InAu2BaS4 (space group I222) was studied in r2SCAN, where its N(E) within ~0.2 eV of EF equals 0.320 states/eV per atom. BeCdSn2Bi4 (space group I-4) was studied in SG4, where its N(E) within ~0.2 eV of EF equals 0.115 states/eV per atom.